bare Ru(0001) vs. methylated amorphous SiO2 standing in for SiOCH, σ(Si-CH3) = 2.8 nm⁻², σ(OH) = 1.4 nm⁻², initial uptake of (1-ethyl-1,4-cyclohexadiene)(ethylbenzene)ruthenium after the inhibitor (dimethylamino)trimethylsilane (100 Pa; a layer with a one-molecule gap in each cell wherever it stays, which leaves SiOCH with none), precursor at 10 Pa by transition-state theory on rev-vdW-DF2//r²SCAN+rVV10 (no better than guessing on published processes) (remark: this method missed its lab check on sticking probabilities; first steps on ideal surfaces, not a film's selectivity; one patch of a glass that a learned potential made; the limits are for a further step that takes 1 s or no time; the slab may have a lower form; this approach missed its lab check on selectivity; uptake on Ru(0001) may be too high; uptake on SiOCH may be too low) → lower bound on the orders of magnitude by which uptake is faster on Ru(0001) than on SiOCH at 150 °C 10.9, lower bound on the orders of magnitude by which uptake is faster on Ru(0001) than on SiOCH at 250 °C 6.5, lower bound on the orders of magnitude by which uptake is faster on Ru(0001) than on SiOCH at 350 °C 3.5, log10(uptake rate on Ru(0001) / uptake rate on SiOCH) at 150 °C, upper limit 15.8, log10(uptake rate on Ru(0001) / uptake rate on SiOCH) at 250 °C, upper limit 16.6, log10(uptake rate on Ru(0001) / uptake rate on SiOCH) at 350 °C, upper limit 16.3
gas-phase dissociative ionization e⁻ + Mo(OEt) → Mo⁺ + OEt + 2 e⁻ by r²SCAN-D4//ωB97X-D3(BJ) (remark: not checked against measurements; a structure keeps a stray imaginary mode) → minimum energy thermochemically required for the reaction at 0 K 10.38 eV
gas-phase electron-impact ion-pair formation C2F6 + e⁻ → CF3⁺ + CF3⁻ + e⁻, parent molecule: hexafluoroethane by ωB97M-V//ωB97X-D3(BJ) (remark: not checked against measurements) → minimum energy thermochemically required for the reaction at 0 K 11.30 eV
indium(III) nitride, carbon on the nitrogen site (C_N), with the pure elements as reservoirs by HSE (remark: an unsure finite-size correction; not checked against measurements) → formation energy for EF in the middle of the band gap 3.42 eV, defect charge state q (EF at midgap) 0.00 e, formation energy at the VBM for charge state 0 3.42 eV, formation energy at the VBM for charge state -1 3.93 eV
C_Si at the (103)[010] symmetric tilt grain boundary in C11b WSi2, one solute atom per 1.00 nm² by r²SCAN (remark: not checked against measurements; the solute relaxes over 1 Å off that site) → minimum segregation energy over all sites, relative to a substitutional site in bulk WSi2 (negative if bound) -1.34 eV
Si vacancy on Si-terminated fluorite CoSi2(311), ideal cut, lowest-energy termination by r²SCAN (remark: not checked against measurements; this ideal face wouldn't be stable in equilibrium) → magnitude of the imaginary frequency at the saddle point, along [0-11] 0.7 THz
boron nitride (P63mc), extrinsic (extra-plane) stacking fault on (0001) by PBEsol on r²SCAN geometries (remark: not checked against measurements) → fault energy per unit area -307 mJ/m²
solid Zr(C4H9Se)2(C5H5)2 (C4H9Se has SMILES CC(C)(C)[Se-]), molecular crystal, space group P41212, 4 formula units per primitive cell by r²SCAN-D4//rev-vdW-DF2 (remark: the same calculation in rev-vdW-DF2 missed its lab check on differences between like compounds; melting and decomposition are ignored; this method overstates metal-organics' vapor pressures, on average over tenfold) → log10 vapour pressure (Pa) at 25 °C -2.9, log10 vapour pressure (Pa) at 150 °C 3.1, log10 vapour pressure (Pa) at 200 °C 4.6, log10 vapour pressure (Pa) at 250 °C 5.8, solid–vapour equilibrium temperature at 1 Torr 397 K
wurtzite AlN with Ti on 2.08% of the cation sites and C on 2.08% of the anion sites, stress-free, one quasi-random Al47TiCN47 cell by LDA → longitudinal wave velocity along the c axis at constant electric displacement 10.81 km s⁻¹
gallium(III) arsenide, oxygen in an interstitial position (O_i), charge -2, atom: Ga with 1 O at 2.06 Å and 4 As at 2.45 to 2.70 Å, 2.1 Å from the defect by r²SCAN → ground-state Bader charge of Ga 0.88 e, defect-induced change in the Bader charge on gallium 0.21 e
protonolysis reaction SiH2Cl2(g) + CH3CH(CH3)OH(g) → SiH2ClOCH(CH3)2(g) + HCl(g) by PW6B95-D3(BJ)//ωB97X-D3(BJ) → ΔHr(T = 298 K) -15.4 kJ mol⁻¹
the reaction CH3N(C)CHCN(CH2)CH3* + O* → CH3N(C)CHCN(CH)CH3* + OH* on Co(0001) by optB88-vdW//rev-vdW-DF2 (remark: the same calculation in rev-vdW-DF2 missed its lab check) → ΔE‡ from the separately adsorbed reactants 1.12 eV
F/Si(100)-(2×1) with F-Si-Si-F dimers, etch step F2(g) → F (on a further Si and a further Si) + F (on a further Si), with the surface's Si-Si parted (the first reaction of F2 near the Si-O back bond of (*O)2(*SiF)SiF; O inserted in two of its back bonds), 1.18 nm² cell by RPBE//r²SCAN+rVV10 (remark: not checked against measurements) → adsorption energy E_ads before reaction (negative = exothermic) 0.12 eV, reaction energy from separated reactants to product -4.87 eV
wurtzite GaN with Gd on 33.3% of the cation sites, (0001) film at +1% biaxial strain, one quasi-random Ga32Gd16N48 cell by LDA (remark: the same calculation in r2SCAN+rVV10 missed its lab check) → high-frequency dielectric constant perpendicular to the c axis 6.79, high-frequency dielectric constant parallel to the c axis 6.79
polar orthorhombic (Pca21) Hf0.5Zr0.5O2 with Mg on 3.12% of the cation sites, compensating vacancies on 1.56% of the O sites and uncompensated vacancies on 3.12% of the O sites, stress-free, one quasi-random Zr16Hf15MgO61 cell, single domain, axis 1 the long one and 3 along the polarization as counted from fluorite by LDA (remark: not checked against measurements) → elastic stiffness C11 382 GPa, elastic stiffness C22 385 GPa, elastic stiffness C33 373 GPa, elastic stiffness C23 134 GPa, elastic stiffness C13 130 GPa, elastic stiffness C12 158 GPa
pseudomorphic vanadium on osmium (0001) by RPBE (remark: the same calculation in r2SCAN+rVV10 missed its lab check on wetting) → energy cost per film atom of growing monolayer 1 from strain-free bulk metal (negative when wetting is favoured) -0.05 eV, ΔE per atom for adding monolayer 2 from unstrained bulk metal -0.11 eV, ΔE per atom for adding monolayer 3 from unstrained bulk metal 0.09 eV, Δγ = (EML/sub − E_sub − N E_bulk)/A -0.11 J m-2, Eb per atom at 1 ML vs. free atoms (positive = bound) 4.88 eV, energy cost per atom of placing the first monolayer in the second layer, with the substrate's top layer above it -0.43 eV
gas-phase NH3 activation by MoI4 through oxidative addition to yield MoH(NH2)I4 by r²SCAN-D4//ωB97X-D3(BJ) (remark: the same calculation in ωB97M-V missed its lab check on activation energies) → TS enthalpy relative to isolated reactants (triplet surface, T = 298 K) 160.5 kJ mol⁻¹
amorphous ternary oxide containing indium and gallium in a mole ratio of 1 to 1, O atom (neighbours Ga at 1.93 Å (which has 5 O), In at 2.18 Å (6 O), In at 2.19 Å (7 O), In at 2.36 Å (6 O); 2.48 Å from the defect) at interstitial H (charge -1; as H on metal; nearest metals Ga at 1.7 Å, In at 2.0 Å, Ga at 2.7 Å, In at 3.3 Å and In at 3.3 Å) by r²SCAN (remark: not checked against measurements; a learned potential made the glass; usually not the lowest form at this charge; without the cell's charged background, about 0.2 eV higher per unit of positive charge; with the core hole its sign may differ) → initial-state chemical shift of the O 1s binding energy from its mean in the defect-free film -0.54 eV, change in the atom's initial-state O 1s binding energy on introducing the defect -0.52 eV
adsorbed CH3N(CH2)NH2 on Ru(0001) by optB88-vdW//rev-vdW-DF2 (remark: the same calculation in rev-vdW-DF2 missed its lab check) → formation energy relative to CH4(g), NH3(g) and H2(g) 1.74 eV
entrance-channel complex of the gas-phase HfI4 + Si(CH3)(OSiH3)3 → Hf(CH3)I3 + SiI(OSiH3)3 reaction, singlet; second reactant: a molecular model of a methyl; surface modeled: a low-k organosilicate by PW6B95-D3(BJ)//ωB97X-D3(BJ) (remark: not checked against measurements) → relative enthalpy at 298 K (vs. separated reactants) -49.8 kJ mol⁻¹
SiBr2Cl2 adsorbed on Si-terminated NbSi2(10-12) by rev-vdW-DF2 → Cl–Si bond length in the adsorbate 2.04 Å, Si–Br bond length in the adsorbate 2.21 Å
monoclinic zirconium oxide, hydrogen in an interstitial position (H_i), charge +1, no free-carrier scattering, averaged over directions by r²SCAN + T-matrix and Boltzmann transport (remark: this method missed its lab check on dopants that give free carriers; the defect's scattering is probably a little low; the host's anharmonic force constants fit less well than usual) → phonon thermal conductivity at room temperature and a defect density of 1 × 10¹⁷ cm⁻³ 10.8 W/m-K, phonon thermal conductivity at room temperature and a defect density of 1 × 10¹⁸ cm⁻³ 10.8 W/m-K, κ_lat(300 K) at a defect concentration of 1×10¹⁹ cm⁻³ 10.7 W/m-K, lattice thermal conductivity κL (300 K, 1e20 defects/cm³) 10.4 W/m-K, phonon thermal conductivity at room temperature and a defect density of 1 × 10²¹ cm⁻³ 8.28 W/m-K
gaseous GeI3⁻, singlet, anion of: triiodogermyl radical by ωB97X-D3(BJ) → harmonic vibrational frequency of mode 1 of 6 (ascending order) 58 cm⁻¹, harmonic vibrational frequency of mode 2 of 6 (ascending order) 59 cm⁻¹, harmonic vibrational frequency of mode 3 of 6 (ascending order) 80 cm⁻¹, harmonic vibrational frequency of mode 4 of 6 (ascending order) 204 cm⁻¹, harmonic vibrational frequency of mode 5 of 6 (ascending order) 204 cm⁻¹, harmonic vibrational frequency of mode 6 of 6 (ascending order) 217 cm⁻¹
gaseous ZnMe(hfac), name: (hexafluoroacetylacetonato)(methyl)zinc by r²SCAN-D4//ωB97X-D3(BJ) (remark: not checked against measurements) → vertical IE 9.73 eV, IE_ad 9.51 eV, E(neutral) − E(anion) with both at the neutral equilibrium geometry 1.28 eV, EA (adiabatic) 1.88 eV, vertical detachment energy of the anion 2.20 eV